Simulation summary

crystal  space group  functional  largest lasting moment of a d shell in the paramagnet [μB]  largest instantaneous moment of a d shell [μB]  mass enhancement of the quasiparticles
WMoO3  No. 161  PBEsol+DMFT  0.023  1.589  1.065
InNi2Pd  No. 123  PBEsol+DMFT  0.310  1.007  2.208